Computed values

LaCu2Al (R-3m, rhombohedral) by r2SCAN => Cu NQCC (absolute value) 36.8 MHz, frequency of the uppermost Cu NQR line 18.4 MHz, electric field gradient (EFG) Vzz at aluminum nuclei 1.87 ×10²¹ V/m², (Vxx − Vyy)/Vzz at the Al site 0.00, Al NQCC (absolute value) 6.62 MHz, frequency of the uppermost Al NQR line 1.99 MHz
NbMo8 (I4/mmm) by r2SCAN => ε″ (interband, 0.5 eV) 44, ε″ (interband, 0.75 eV) 25, ε″ (interband, 1 eV) 25, ε″ (interband, 1.25 eV) 25, ε″ (interband, 1.5 eV) 31, ε″ (interband, 2 eV) 29